| crystal | space group | system | functional | remark | mean distance from N to 2 Ge neighbours (for the defect's N, 64-site cell, one k-point) [Å] | net spin moment [μB] |
|---|---|---|---|---|---|---|
| diamond-cubic Ge | Fd-3m | N on Ge's site next to Sn on Ge's site, at the measured lattice, charge -1, Cs symmetry | r²SCAN | the structure may be metastable in r2SCAN | 1.915 | 0 |